Relaxed structures from a DFT study of these cases:
- (1-ethyl-1,4-cyclohexadiene)(ethylbenzene)ruthenium adsorbed on a full inhibitor layer of acetylacetone (enol) (bound by Hacac → C5H7O2* + ½ H2; 2.7 per nm²) on bare Cu(111)
- the reaction [C5H7O2]* + Ru(PhEt)(Et-chd) → [C5H7O2]Ru(PhEt)* + Et-chd (Ru(PhEt)(Et-chd) = (1-ethyl-1,4-cyclohexadiene)(ethylbenzene)ruthenium) at a full inhibitor layer of acetylacetone (enol) (bound by Hacac → C5H7O2* + ½ H2; 2.7 per nm²) on bare Cu(111)
- the reaction Ru(PhEt)(Et-chd) → Ru(PhEt)* + Et-chd* (Ru(PhEt)(Et-chd) = (1-ethyl-1,4-cyclohexadiene)(ethylbenzene)ruthenium) at a full inhibitor layer of acetylacetone (enol) (bound by Hacac → C5H7O2* + ½ H2; 2.7 per nm²) on bare Cu(111)
- (1-ethyl-1,4-cyclohexadiene)(ethylbenzene)ruthenium adsorbed on a full inhibitor layer of acetylacetone (enol) (bound by Hacac → C5H7O2* + ½ H2; 2.7 per nm²), less one molecule per cell, on bare Cu(111)
- the reaction Ru(PhEt)(Et-chd) → Ru(Et-chd)* + PhEt* (Ru(PhEt)(Et-chd) = (1-ethyl-1,4-cyclohexadiene)(ethylbenzene)ruthenium) at a full inhibitor layer of acetylacetone (enol) (bound by Hacac → C5H7O2* + ½ H2; 2.7 per nm²), less one molecule per cell, on bare Cu(111)
- the reaction Ru(PhEt)(Et-chd) → Ru(PhEt)* + Et-chd* (Ru(PhEt)(Et-chd) = (1-ethyl-1,4-cyclohexadiene)(ethylbenzene)ruthenium) at a full inhibitor layer of acetylacetone (enol) (bound by Hacac → C5H7O2* + ½ H2; 2.7 per nm²), less one molecule per cell, on bare Cu(111)
- the reaction [C5H7O2]* + Ru(PhEt)(Et-chd) → [C5H7O2]Ru(PhEt)* + Et-chd (Ru(PhEt)(Et-chd) = (1-ethyl-1,4-cyclohexadiene)(ethylbenzene)ruthenium) at a full inhibitor layer of acetylacetone (enol) (bound by Hacac → C5H7O2* + ½ H2; 2.7 per nm²), less one molecule per cell, on bare Cu(111)

They can include metastable forms and reference structures, such as a clean host or a free molecule. Learned potentials proposed many of the starting structures, and made any amorphous part.

A slab (C20Cu108H28O8), relaxed in r2SCAN+rVV10 with the first 54 atoms held:
164
Lattice="13.0813 0 0 -6.5407 11.3288 0 0 0 25" pbc="T T F"
Cu 2.907 0 6
Cu 7.267 0 6
Cu 11.628 0 6
Cu 0.727 1.259 6
Cu 5.087 1.259 6
Cu 9.448 1.259 6
Cu -1.454 2.518 6
Cu 2.907 2.518 6
Cu 7.267 2.518 6
Cu 0.727 3.776 6
Cu 5.087 3.776 6
Cu 9.448 3.776 6
Cu -1.454 5.035 6
Cu 2.907 5.035 6
Cu 7.267 5.035 6
Cu -3.634 6.294 6
Cu 0.727 6.294 6
Cu 5.087 6.294 6
Cu -1.454 7.553 6
Cu 2.907 7.553 6
Cu 7.267 7.553 6
Cu -3.634 8.811 6
Cu 0.727 8.811 6
Cu 5.087 8.811 6
Cu -5.814 10.07 6
Cu -1.453 10.07 6
Cu 2.907 10.07 6
Cu 1.454 0 8.056
Cu 5.814 0 8.056
Cu 10.174 0 8.056
Cu -0.727 1.259 8.056
Cu 3.634 1.259 8.056
Cu 7.994 1.259 8.056
Cu 1.454 2.518 8.056
Cu 5.814 2.518 8.056
Cu 10.174 2.518 8.056
Cu -0.727 3.776 8.056
Cu 3.634 3.776 8.056
Cu 7.994 3.776 8.056
Cu -2.907 5.035 8.056
Cu 1.454 5.035 8.056
Cu 5.814 5.035 8.056
Cu -0.727 6.294 8.056
Cu 3.634 6.294 8.056
Cu 7.994 6.294 8.056
Cu -2.907 7.553 8.056
Cu 1.454 7.553 8.056
Cu 5.814 7.553 8.056
Cu -5.087 8.811 8.056
Cu -0.727 8.811 8.056
Cu 3.634 8.811 8.056
Cu -2.907 10.07 8.056
Cu 1.454 10.07 8.056
Cu 5.814 10.07 8.056
Cu 2.156 1.24 10.101
Cu 6.531 1.245 10.077
Cu 10.89 1.246 10.119
Cu -0.002 2.508 10.144
Cu 4.362 2.511 10.095
Cu 8.717 2.513 10.105
Cu 2.163 3.769 10.125
Cu 6.519 3.767 10.081
Cu 10.897 3.752 10.102
Cu -0.006 5.01 10.103
Cu 4.356 5.017 10.095
Cu 8.736 5.039 10.115
Cu -2.192 6.281 10.12
Cu 2.191 6.288 10.117
Cu 6.529 6.297 10.109
Cu -0.024 7.539 10.095
Cu 4.336 7.529 10.115
Cu 8.709 7.536 10.117
Cu -2.182 8.791 10.094
Cu 2.185 8.784 10.134
Cu 6.543 8.783 10.099
Cu -4.366 10.065 10.069
Cu -0.008 10.055 10.075
Cu 4.348 10.07 10.104
Cu -2.186 11.319 10.077
Cu 2.167 11.311 10.084
Cu 6.519 11.324 10.11
Cu 5.078 1.228 12.135
Cu 9.349 1.275 12.109
Cu 2.929 2.467 12.097
Cu 7.222 2.49 12.115
Cu 11.622 2.478 12.128
Cu -1.417 5.034 12.095
Cu 2.878 5.023 12.123
Cu 7.261 4.985 12.063
Cu 0.725 6.317 12.08
Cu 5.099 6.304 12.118
Cu 0.688 8.82 12.117
Cu 5.095 8.793 12.086
Cu -3.634 8.862 12.074
Cu -5.788 10.038 12.085
Cu 2.851 10.034 12.136
Cu -1.46 10.072 12.124
Cu -3.609 11.306 12.132
Cu 0.662 11.311 12.102
Cu 0.817 1.223 12.183
Cu 5.093 3.715 12.155
Cu 0.754 3.779 12.215
Cu 9.383 3.764 12.158
Cu 9.409 6.311 12.183
Cu -1.434 7.56 12.171
Cu 7.246 7.551 12.22
Cu 5.101 11.247 12.155
Cu 2.898 7.555 12.269
O 10.048 0.184 13.695
O 10.828 3.854 13.657
O 4.43 5.015 13.672
O -0.505 1.127 13.751
O -2.512 6.922 13.875
O 7.744 7.06 14.133
O 0.586 4.061 14.196
O 2.976 7.442 14.291
H -0.798 8.793 14.834
H 6.497 3.941 14.879
C -2.326 4.092 14.929
C 4.719 5.079 14.933
C -2.562 7.628 14.948
H 6.44 9.244 14.91
C 10.095 0.338 14.974
C 12.499 0.924 15.012
H 8.85 5.004 15.023
C 8.034 7.861 15.077
H 5.063 3.007 15.241
H 8.829 3.254 15.185
C 0.14 4.306 15.346
H 8.125 0.988 15.382
C 5.561 3.96 15.45
C 3.486 7.21 15.415
H 1.77 10.579 15.361
H 1.31 0.127 15.475
H 1.263 1.875 15.454
C 9.372 4.156 15.484
H -0.56 7.189 15.513
C -1.237 8.046 15.51
C 11.282 0.623 15.648
C -3.74 8.072 15.553
C 8.792 0.175 15.69
C -1.22 4.298 15.737
C 6.897 8.622 15.692
C 0.703 0.992 15.768
C 4.299 6.103 15.763
H 6.127 7.916 16.01
H 1.486 5.695 16.214
H 2.048 4.043 16.285
H 3.747 9.137 16.274
C 1.16 4.667 16.396
H -3.627 8.712 16.418
H 5.776 4.047 16.513
C 3.197 8.218 16.501
H -1.319 8.471 16.509
H 2.134 8.466 16.492
H 7.201 9.253 16.527
H 9.354 4.262 16.568
H 11.267 0.614 16.73
H 8.899 0.183 16.774
H 0.562 0.985 16.848
H -1.423 4.5 16.78
H 4.61 6.04 16.797
H 0.77 4.596 17.41
H 3.489 7.872 17.492

A slab (C36Cu108H50O8Ru), relaxed in r2SCAN+rVV10 with the first 54 atoms held:
203
Lattice="13.0813 0 0 -6.5407 11.3288 0 0 0 30" pbc="T T F"
Cu 2.907 0 6
Cu 7.267 0 6
Cu 11.628 0 6
Cu 0.727 1.259 6
Cu 5.087 1.259 6
Cu 9.448 1.259 6
Cu -1.454 2.518 6
Cu 2.907 2.518 6
Cu 7.267 2.518 6
Cu 0.727 3.776 6
Cu 5.087 3.776 6
Cu 9.448 3.776 6
Cu -1.454 5.035 6
Cu 2.907 5.035 6
Cu 7.267 5.035 6
Cu -3.634 6.294 6
Cu 0.727 6.294 6
Cu 5.087 6.294 6
Cu -1.454 7.553 6
Cu 2.907 7.553 6
Cu 7.267 7.553 6
Cu -3.634 8.811 6
Cu 0.727 8.811 6
Cu 5.087 8.811 6
Cu -5.814 10.07 6
Cu -1.453 10.07 6
Cu 2.907 10.07 6
Cu 1.454 0 8.056
Cu 5.814 0 8.056
Cu 10.174 0 8.056
Cu -0.727 1.259 8.056
Cu 3.634 1.259 8.056
Cu 7.994 1.259 8.056
Cu 1.454 2.518 8.056
Cu 5.814 2.518 8.056
Cu 10.174 2.518 8.056
Cu -0.727 3.776 8.056
Cu 3.634 3.776 8.056
Cu 7.994 3.776 8.056
Cu -2.907 5.035 8.056
Cu 1.454 5.035 8.056
Cu 5.814 5.035 8.056
Cu -0.727 6.294 8.056
Cu 3.634 6.294 8.056
Cu 7.994 6.294 8.056
Cu -2.907 7.553 8.056
Cu 1.454 7.553 8.056
Cu 5.814 7.553 8.056
Cu -5.087 8.811 8.056
Cu -0.727 8.811 8.056
Cu 3.634 8.811 8.056
Cu -2.907 10.07 8.056
Cu 1.454 10.07 8.056
Cu 5.814 10.07 8.056
Cu 0.005 0.009 10.142
Cu 6.533 1.237 10.052
Cu 10.889 1.231 10.088
Cu 0.013 2.497 10.101
Cu 4.333 2.496 10.126
Cu 8.707 2.513 10.105
Cu 6.51 3.749 10.103
Cu 10.87 3.765 10.075
Cu 0.011 4.997 10.082
Cu 4.341 4.996 10.116
Cu 8.725 5.032 10.118
Cu -2.195 6.293 10.104
Cu 2.193 6.258 10.128
Cu 6.545 6.299 10.082
Cu -0.023 7.537 10.092
Cu 4.332 7.534 10.081
Cu 8.725 7.536 10.133
Cu -2.187 8.801 10.111
Cu 2.175 8.779 10.1
Cu 6.546 8.81 10.095
Cu -4.369 10.08 10.11
Cu -0.003 10.061 10.069
Cu 4.36 10.069 10.09
Cu -2.208 11.324 10.105
Cu 2.168 11.314 10.079
Cu 2.176 1.268 10.17
Cu 2.198 3.757 10.159
Cu 11.547 2.509 12.049
Cu -1.445 4.983 12.048
Cu 5.125 1.216 12.085
Cu 9.402 1.223 12.145
Cu 7.256 2.485 12.115
Cu 0.699 3.816 12.141
Cu 7.223 5.02 12.071
Cu 0.679 6.279 12.068
Cu 5.107 6.313 12.058
Cu -3.572 8.827 12.1
Cu 0.714 8.8 12.104
Cu 5.039 8.785 12.08
Cu 2.882 10.047 12.128
Cu -1.404 10.069 12.127
Cu 7.223 10.059 12.118
Cu 0.754 11.264 12.11
Cu 0.692 1.27 12.189
Cu 5.1 3.717 12.163
Cu 9.412 3.731 12.179
Cu 2.908 5.057 12.224
Cu 9.453 6.235 12.203
Cu 7.236 7.495 12.168
Cu -1.434 7.558 12.178
Cu 2.886 7.571 12.181
Cu -3.604 11.318 12.163
Cu 4.993 11.298 12.155
O -4.991 8.813 13.627
O 1.167 2.612 13.703
O 12.82 0.17 13.786
O 4.043 4.229 13.837
O -2.466 6.935 13.912
Cu 6.582 1.135 13.961
O 9.073 4.609 14.045
O 2.497 6.584 13.978
O 2.841 0.114 14.107
H 0.18 6.861 14.6
H 10.303 2.266 14.844
H 6.654 4.254 14.782
C 0.776 2.676 14.918
C 4.586 4.739 14.882
C -1.857 6.39 14.902
C -4.938 8.793 14.927
C 12.595 0.522 14.997
C 9.856 4.316 15.006
C 3.173 6.791 15.041
H 1.033 4.777 15.073
H 2.945 8.896 15.066
H 8.18 6.69 15.174
H 6.574 7.393 15.22
C -0.601 7.068 15.347
H -0.736 8.15 15.347
C -3.881 11.064 15.287
H 5.64 2.95 15.389
C 5.791 4.038 15.428
H 4.13 11.062 15.391
H 8.725 2.59 15.538
C 9.766 2.919 15.544
C -2.245 5.188 15.505
C 4.156 5.912 15.515
C 0.013 1.694 15.565
C 7.609 7.546 15.552
H 5.439 9.911 15.617
C 1.204 3.888 15.682
C -4.451 9.829 15.703
C 2.887 8.065 15.778
C 5.15 10.951 15.781
H 3.451 1.608 15.932
H 2.282 3.838 15.852
H -0.944 10.429 16.132
H 7.702 0.407 16.202
H 1.86 8.054 16.153
H -1.644 4.838 16.335
H -0.25 6.723 16.319
C 3.101 0.679 16.38
H 6.028 4.349 16.445
H 4.676 6.193 16.422
H 10.205 2.809 16.535
H -0.235 1.878 16.603
H 0.698 3.98 16.642
H 7.65 7.566 16.641
H 3.567 8.238 16.611
H -4.513 9.685 16.776
H 5.154 11.178 16.847
H 3.907 0.243 16.979
H -2.353 8.736 17.006
C -0.265 10.289 16.968
C 0.947 11.03 17.003
H 2.273 0.889 17.061
H 7.582 2.807 17.371
H 5.193 2.307 17.769
H -1.613 7.536 18.044
C -1.872 8.599 17.977
C -0.599 9.402 18.006
C 1.922 10.778 18.007
H 2.872 11.297 17.987
H 8.48 5.015 18.069
C 7.786 2.983 18.431
H 8.791 2.59 18.626
H 6.779 4.907 18.552
C 7.775 4.487 18.716
C 5.468 1.987 18.77
Ru 6.515 0.106 18.949
H -3.748 8.293 19.01
C 1.612 9.887 19.045
H -3.182 9.977 19.013
C -2.866 8.935 19.084
C 0.331 9.268 19.085
H 3.484 1.33 19.295
C 6.779 2.234 19.253
C 4.394 1.675 19.79
H 8.049 4.69 19.754
H 2.319 9.713 19.847
H 0.081 8.626 19.922
H -2.429 8.79 20.073
H 4.114 2.523 20.44
C 5.079 0.529 20.504
C 6.96 2.152 20.757
H -2.043 11.032 20.894
C 6.387 0.772 20.988
H 8.025 2.173 21.004
H 6.47 2.96 21.329
H 6.823 0.12 21.739

A slab (C20Cu108H28O8), relaxed in r2SCAN+rVV10 with the first 54 atoms held:
164
Lattice="13.0813 0 0 -6.5407 11.3288 0 0 0 25" pbc="T T F"
Cu 2.907 0 6
Cu 7.267 0 6
Cu 11.628 0 6
Cu 0.727 1.259 6
Cu 5.087 1.259 6
Cu 9.448 1.259 6
Cu -1.454 2.518 6
Cu 2.907 2.518 6
Cu 7.267 2.518 6
Cu 0.727 3.776 6
Cu 5.087 3.776 6
Cu 9.448 3.776 6
Cu -1.454 5.035 6
Cu 2.907 5.035 6
Cu 7.267 5.035 6
Cu -3.634 6.294 6
Cu 0.727 6.294 6
Cu 5.087 6.294 6
Cu -1.454 7.553 6
Cu 2.907 7.553 6
Cu 7.267 7.553 6
Cu -3.634 8.811 6
Cu 0.727 8.811 6
Cu 5.087 8.811 6
Cu -5.814 10.07 6
Cu -1.453 10.07 6
Cu 2.907 10.07 6
Cu 1.454 0 8.056
Cu 5.814 0 8.056
Cu 10.174 0 8.056
Cu -0.727 1.259 8.056
Cu 3.634 1.259 8.056
Cu 7.994 1.259 8.056
Cu 1.454 2.518 8.056
Cu 5.814 2.518 8.056
Cu 10.174 2.518 8.056
Cu -0.727 3.776 8.056
Cu 3.634 3.776 8.056
Cu 7.994 3.776 8.056
Cu -2.907 5.035 8.056
Cu 1.454 5.035 8.056
Cu 5.814 5.035 8.056
Cu -0.727 6.294 8.056
Cu 3.634 6.294 8.056
Cu 7.994 6.294 8.056
Cu -2.907 7.553 8.056
Cu 1.454 7.553 8.056
Cu 5.814 7.553 8.056
Cu -5.087 8.811 8.056
Cu -0.727 8.811 8.056
Cu 3.634 8.811 8.056
Cu -2.907 10.07 8.056
Cu 1.454 10.07 8.056
Cu 5.814 10.07 8.056
Cu 8.721 0.002 10.094
Cu 2.169 1.24 10.103
Cu 6.54 1.264 10.102
Cu 10.891 1.256 10.112
Cu -0.027 2.504 10.108
Cu 4.358 2.507 10.062
Cu 8.698 2.497 10.145
Cu 10.891 3.743 10.112
Cu 2.158 3.764 10.083
Cu 6.547 3.756 10.112
Cu 0.016 5.031 10.114
Cu 4.347 5.026 10.07
Cu 8.714 5.02 10.09
Cu -2.203 6.275 10.08
Cu 2.174 6.308 10.148
Cu 6.538 6.273 10.073
Cu 0.005 7.525 10.128
Cu 4.338 7.543 10.093
Cu 8.726 7.537 10.117
Cu -2.19 8.809 10.101
Cu 2.159 8.784 10.129
Cu 6.545 8.819 10.092
Cu -0.017 10.039 10.116
Cu -4.371 10.055 10.127
Cu 4.351 10.051 10.067
Cu -2.189 11.309 10.087
Cu 6.548 11.312 10.118
Cu 2.898 0.046 12.134
Cu 0.74 1.217 12.125
Cu 5.076 1.267 12.087
Cu 2.936 2.51 12.092
Cu 0.752 3.768 12.125
Cu 5.053 3.769 12.093
Cu 9.439 3.76 12.105
Cu -1.456 5.032 12.069
Cu 2.932 4.999 12.084
Cu 7.219 5.031 12.116
Cu 5.092 6.271 12.09
Cu -1.477 7.507 12.082
Cu 7.225 7.534 12.072
Cu -3.67 8.736 12.144
Cu 5.087 8.796 12.095
Cu -1.442 10.075 12.149
Cu 2.91 10.064 12.078
Cu 0.713 11.317 12.086
Cu 5.068 11.266 12.068
Cu 9.406 1.202 12.197
Cu 7.219 2.506 12.242
Cu 11.601 2.501 12.192
Cu -3.625 6.285 12.171
Cu 0.713 6.263 12.249
Cu 2.98 7.571 12.234
Cu 0.68 8.795 12.183
Cu 7.259 10.045 12.225
O 0.064 2.439 13.713
O 8.671 5.114 13.744
O -2.951 10.057 13.664
O 10.402 1.904 13.927
O 1.506 5.704 14.142
O 7.127 2.749 14.239
O 0.62 8.45 14.225
O 7.256 9.991 14.223
C 2.842 7.649 14.516
C 2.574 6.25 14.557
C 1.818 8.641 14.579
H 8.287 7.557 14.747
H 3.615 4.385 14.773
H 1.544 10.749 14.769
H 5.45 0.049 14.916
C 8.201 5.452 14.9
H 3.808 7.952 14.904
C -2.912 10.31 14.938
C 0.025 2.369 15
H 4.61 5.811 15.144
H 3.223 10.223 15.074
C 10.651 1.945 15.172
H 2.096 1.97 15.226
C 6.771 3.42 15.242
C 3.611 5.38 15.221
C 2.169 9.967 15.202
H -0.918 9.682 15.298
H -3.327 6.829 15.369
C 8.663 6.774 15.419
C -5.384 10.149 15.388
H 4.915 2.424 15.545
C -1.548 10.557 15.485
H 8.644 1.37 15.623
H 1.603 3.628 15.562
C 7.283 4.687 15.611
C -1.146 2.149 15.714
C 1.324 2.581 15.702
C -4.031 10.347 15.757
C 9.506 1.793 16.13
C 5.756 2.774 16.15
H 3.358 5.282 16.283
H 1.957 9.909 16.276
H 5.865 10.803 16.255
H 8.324 6.979 16.434
H 9.224 2.785 16.497
H 6.928 5.103 16.545
H 6.218 9.094 16.491
C 6.663 10.094 16.487
H -1.558 10.804 16.546
H 6.206 1.888 16.609
H -1.069 2.144 16.794
H 1.269 2.353 16.766
H -3.842 10.526 16.807
H 5.398 3.438 16.935
H 9.788 1.186 16.992
H 7.071 10.307 17.474

A slab (C28Cu108H38O8Ru), relaxed in r2SCAN+rVV10 with the first 54 atoms held:
183
Lattice="13.0813 0 0 -6.5407 11.3288 0 0 0 30" pbc="T T F"
Cu 2.907 0 6
Cu 7.267 0 6
Cu 11.628 0 6
Cu 0.727 1.259 6
Cu 5.087 1.259 6
Cu 9.448 1.259 6
Cu -1.454 2.518 6
Cu 2.907 2.518 6
Cu 7.267 2.518 6
Cu 0.727 3.776 6
Cu 5.087 3.776 6
Cu 9.448 3.776 6
Cu -1.454 5.035 6
Cu 2.907 5.035 6
Cu 7.267 5.035 6
Cu -3.634 6.294 6
Cu 0.727 6.294 6
Cu 5.087 6.294 6
Cu -1.454 7.553 6
Cu 2.907 7.553 6
Cu 7.267 7.553 6
Cu -3.634 8.811 6
Cu 0.727 8.811 6
Cu 5.087 8.811 6
Cu -5.814 10.07 6
Cu -1.453 10.07 6
Cu 2.907 10.07 6
Cu 1.454 0 8.056
Cu 5.814 0 8.056
Cu 10.174 0 8.056
Cu -0.727 1.259 8.056
Cu 3.634 1.259 8.056
Cu 7.994 1.259 8.056
Cu 1.454 2.518 8.056
Cu 5.814 2.518 8.056
Cu 10.174 2.518 8.056
Cu -0.727 3.776 8.056
Cu 3.634 3.776 8.056
Cu 7.994 3.776 8.056
Cu -2.907 5.035 8.056
Cu 1.454 5.035 8.056
Cu 5.814 5.035 8.056
Cu -0.727 6.294 8.056
Cu 3.634 6.294 8.056
Cu 7.994 6.294 8.056
Cu -2.907 7.553 8.056
Cu 1.454 7.553 8.056
Cu 5.814 7.553 8.056
Cu -5.087 8.811 8.056
Cu -0.727 8.811 8.056
Cu 3.634 8.811 8.056
Cu -2.907 10.07 8.056
Cu 1.454 10.07 8.056
Cu 5.814 10.07 8.056
Cu 2.169 1.255 10.112
Cu 6.547 1.263 10.108
Cu 10.909 1.264 10.096
Cu -0.016 2.515 10.122
Cu 4.332 2.506 10.096
Cu 8.7 2.511 10.123
Cu 6.546 3.747 10.132
Cu 2.16 3.761 10.101
Cu 10.898 3.758 10.13
Cu 0.011 5.035 10.107
Cu 4.346 5.017 10.069
Cu 8.714 5.018 10.089
Cu -2.191 6.289 10.102
Cu 2.159 6.3 10.131
Cu 6.538 6.263 10.074
Cu -0.008 7.536 10.105
Cu 4.34 7.538 10.082
Cu 8.717 7.542 10.097
Cu -2.182 8.798 10.123
Cu 2.163 8.784 10.107
Cu 6.539 8.817 10.093
Cu -0.017 10.043 10.114
Cu -4.376 10.055 10.112
Cu 4.353 10.056 10.065
Cu -6.529 11.313 10.128
Cu -2.183 11.309 10.08
Cu 2.173 11.32 10.061
Cu 2.905 0.026 12.077
Cu 0.683 1.198 12.128
Cu 9.438 1.206 12.078
Cu 5.095 1.276 12.087
Cu 9.448 3.747 12.119
Cu 0.717 3.834 12.138
Cu 5.066 3.767 12.12
Cu -1.437 5.04 12.095
Cu 2.913 5.042 12.088
Cu 7.219 5.018 12.134
Cu 5.081 6.271 12.075
Cu 9.435 6.287 12.119
Cu 7.22 7.526 12.067
Cu -3.671 8.728 12.121
Cu 5.065 8.79 12.082
Cu 2.899 10.059 12.069
Cu 0.73 11.295 12.089
Cu 5.053 11.279 12.087
Cu 2.941 2.531 12.175
Cu 11.611 2.49 12.209
Cu -1.417 7.523 12.178
Cu 2.934 7.556 12.191
Cu 0.72 8.781 12.181
Cu 7.246 10.036 12.236
Cu -1.407 10.069 12.15
Cu 7.258 2.487 12.283
Cu 0.716 6.313 12.273
O -2.943 10.085 13.634
O 1.345 2.362 13.719
O 8.559 5.066 13.805
O 11.531 2.29 14.205
O 7.739 2.233 14.286
H -2.043 4.898 14.252
O 7.287 9.786 14.252
H -2.729 7.34 14.359
H 5.094 0.675 14.724
H 4.286 4.715 14.75
H 7.443 7.235 14.673
C 3.364 7.926 14.73
H 2.119 11.04 14.736
H 5.286 6.171 14.84
H 4.39 8.277 14.764
O 2.052 5.945 14.944
C 3.172 6.544 14.916
Ru 0.171 6.847 14.905
O 1.114 8.708 14.862
C 2.367 8.912 14.879
C -2.932 10.499 14.863
H 3.815 10.51 14.857
C 1.345 2.171 14.994
C 7.981 5.189 14.955
C -1.618 5.568 14.996
H 3.475 2.084 15.079
C -2.018 6.931 15.07
H -0.802 10.425 15.079
C 4.377 5.699 15.21
C 2.796 10.314 15.193
C 11.948 1.95 15.34
C -1.638 11.095 15.313
C 7.535 2.75 15.413
C -5.345 10.017 15.4
C 7.803 6.584 15.48
C 0.22 1.831 15.738
C 2.642 2.447 15.684
H 2.744 3.536 15.741
H -0.226 4.1 15.74
C 7.543 4.127 15.731
C -4.018 10.408 15.72
H 8.758 6.996 15.812
C -0.626 5.094 15.875
H 9.982 1.417 15.97
C -1.435 7.758 16.052
H -1.685 8.806 16.077
H 7.292 0.784 16.252
H 4.467 5.569 16.295
H 7.108 6.611 16.317
H 2.756 10.443 16.282
H 5.894 10.516 16.338
H 4.901 0.019 16.373
C 10.893 1.819 16.411
H 6.379 8.841 16.545
C 6.75 9.868 16.533
C 7.226 1.821 16.569
H 2.684 2.029 16.69
H 7.185 4.382 16.723
H -3.839 10.699 16.748
H 0.391 1.62 16.787
H 10.654 2.824 16.776
H 6.216 2.017 16.94
C -0.092 5.91 16.923
C -0.522 7.241 17.014
H 1.685 4.81 17.244
H 11.213 1.21 17.259
H 7.913 1.999 17.4
H 7.174 10.107 17.508
H -0.071 7.906 17.742
C 0.941 5.34 17.844
H -0.203 3.566 18.34
H 1.462 6.152 18.36
C 0.313 4.379 18.855
H 1.075 3.942 19.502
H -0.417 4.893 19.484
